Simulation summary

Nb₃Si (space group I-4, no. 82) by r2SCAN -> enthalpy of formation -0.45 eV per atom
Sr₃GaP₃ (space group Cmce, no. 64) by r2SCANh -> enthalpy of formation -1.20 eV per atom
K₄Zn₃In₂Sb₃ (space group P3m1, no. 156) by r2SCAN+rVV10 -> incompressibility 25 GPa
La₈Ni₄Ga₄I₃ (space group P-6m2, no. 187) by the learned potential PET-OMATPES, at its own relaxed structure and not DFT's -> volume V after geometry optimisation with a machine-learned force field 29.52 A^3/atom, E_f (MLIP energies, MLIP-relaxed geometries) -0.834 eV per atom, ΔE_MLIP vs. competing phases (all phases MLIP-relaxed) 23 meV atom⁻¹
Pr₂NiFeO₆ (space group P2₁/c, no. 14) by r2SCAN+U (remark: 4f moments left out) -> magnetic moment per atom 0.60 μ_B/atom
UTi₂Ta₂N₅ (space group R-3m, no. 166) by r2SCAN -> mean atomic volume 10.8 A^3/atom
La5Au2Sn (space group I4/mcm) by PBE -> enthalpy of formation -0.64 eV per atom
Gd₄CO₄ (space group R-3m, no. 166) by r2SCAN -> crystallographic density D_x 8.61 g cm⁻³, E_compound − E_competing phases 32 meV atom⁻¹, cohesive energy (E_coh) 6.73 eV per atom